formula & space group & method & result \\
\hline
PtAl6 & P4/mmm & r2SCAN+rVV10 & density 5.10 g/cm³; energy above competing phases 96 meV/atom; cohesive energy 4.40 eV/atom; states at Fermi level 0.36 per eV per atom \\
Ta3Fe4Os2Al3 & I4/mmm & r2SCAN & energy of formation -0.39 eV/atom \\